First-principles data

Q: What does r2SCAN meta-GGA give for Ba4Mo2S7O [C2/m]?
A: The DOS within ~0.4 eV of EF is 0.419 states/eV per atom and the enthalpy of mixing ΔH_mix from the I4/mmm end members Ba₂MoO₄ and Ba₂MoS₄ is -8.717 meV atom⁻¹.

Q: What does HSE06 hybrid DFT give for the (100) facet of tetragonal Co₂B [I4/mcm, no. 140] (7.4 Å film)?
A: The calculated VBM–CBM gap is 0.00 eV.
Experiment gives bulk Co2B (I4/mcm) a band gap of 0 eV (a metal, no gap).